First-principles data

r²SCAN+D3(BJ) predicts that a neutral C monovacancy (v_C) (site 4 of 6) in VSiC2 [P3m1, #156] (48-atom supercell) has a N(E) within ~0.4 eV of E_F of 0.391 states/eV per atom.
DFT (PBEsol) gives Au8Ag3Ga2 [Cmmm, #65] a N(E) within ~0.4 eV of E_F of 0.301 states/eV per atom.
SOGGA predicts that an Ag-on-In substitution (Ag_In) in CuIn2Bi2 [C2/c, #15] (substitution level 1/12) has a N(E) within ~0.4 eV of E_F of 0.406 states/eV per atom.
DFT (LDA) gives Mg3Si2 [P4/mbm, #127] a N(E) within ~0.4 eV of E_F of 0.296 states/eV per atom.
DFT (r2SCAN) gives ordered Zn0.6Cd0.4S0.6Se0.4 [Immm, #71] a N(E) within ~0.4 eV of E_F of 0.138 states/eV per atom.
hybrid DFT (HSE06) gives an As-on-Mo substitution (As_Mo) in D019 MoCo3 (substitution level 1/6) a N(E) within ~0.4 eV of E_F of 0.427 states/eV per atom, a spin polarization around the Fermi energy of 9.80 %, a total spin moment m_s of the cell of 35.23 Bohr magnetons and a largest single-site spin moment (m_max) of 2.163 Bohr magnetons.
vdW-DF-cx predicts that a Ta-on-Sc substitution (Ta_Sc) in discandium carbide [P-3m1, #164] (substitution level 1/18) has a N(E) within ~0.4 eV of E_F of 0.856 states/eV per atom.
r²SCAN+D3(BJ)-ATM gives Pd5SnGe [P4/mmm, #123] a N(E) within ~0.4 eV of E_F of 0.203 states/eV per atom.
optB88-vdW predicts that Hf4TaSe5Te5 [P3m1, #156] has a N(E) within ~0.4 eV of E_F of 0.298 states/eV per atom.
DFT (PBEsol) gives a neutral La monovacancy (V_La) in LaHfNbN3 [P2_1/m, #11] (24-atom supercell) a N(E) within ~0.4 eV of E_F of 0.385 states/eV per atom.
OFR2 predicts that neutral O in an interstitial position (O_i) in Ag2RhCl6 [R-3, #148] (36-atom supercell) has a N(E) within ~0.4 eV of E_F of 0.690 states/eV per atom.
DFT (LDA) predicts that CaCu2O3 [Pmmn] has a N(E) within ~0.4 eV of E_F of 0.272 states/eV per atom.